DFT results

We ran rev-vdW-DF2 on Al(N(CH3)2)(hfac) adsorbed on Al/Cu-terminated η2-CuAl(001) (axes b < c < a) (hfac: hexafluoroacetylacetonate) and found that its shortest Al-Cu distance (adsorbate Al, surface Cu) is 2.54 Å, its shortest adsorbate-surface Al-Al bond length is 2.66 Å, its shortest N-Al distance (adsorbate N, surface Al) is 2.06 Å, its shortest O-Al distance (adsorbate O, surface Al) is 1.90 Å, its shortest C-Al distance (adsorbate C, surface Al) is 2.24 Å and its r(Al–N) within the adsorbate is 1.94 Å.